Ge₂MoW, (112̄0)-oriented slab, approximately 10 Å thick, with C on the outermost Ge sites
functional: hybrid DFT (HSE06)
WF: 3.88 eV

IrPd₂Zn₅ [No. 139], (100) surface, 9.7 Å thick layer
functional: r2SCAN+D3(BJ)
WF: 4.68 eV